First-principles data

DFT-r2SCAN predicts that a neutral Ta vacancy (3-fold site) in Ta2NbN3 (P-6) (36-atom cell) has a density of states within about 0.4 eV of the Fermi level of 0.211 states/eV per atom.

DFT-PBEsol gives TiTaSi4 (Amm2) a density of states within about 0.4 eV of the Fermi level of 0.403 states/eV per atom.

optB88-vdW predicts that Pt3LiPd (P2/m) has a density of states within about 0.4 eV of the Fermi level of 0.811 states/eV per atom.

DFT-r2SCAN predicts that Cu_{Ni} in YNi2B2C (I4/mmm) (x_Cu = 25%) has a density of states within about 0.4 eV of the Fermi level of 0.441 states/eV per atom.